Computed values

1. hexagonal Zn2TiON2 (P63mc, no. 186): HSE06 calculated band gap 3.56 eV